Crystal	Symmetry	Functional	Result
strontium fluoroberyllate	Pnma, #62	DD-r²SCANH with spin-orbit coupling	lowest direct band-to-band transition energy minus band gap in DD-r2SCANH 0.00 eV
Cu2InZr2	P4/mbm, #127	r2SCAN meta-GGA	calculated density 7.85 g cm⁻³; decomposition energy (negative if stable) 22 meV/atom; cohesion energy 4.64 eV per atom; density of states at the Fermi level 0.63 per eV per atom
Sr3Ga2TiO8	Pc	HSE06 hybrid DFT	calculated energy band gap 3.04 eV
Hf2SnN4	Fd-3m	HSE06 hybrid DFT	calculated energy band gap 0.63 eV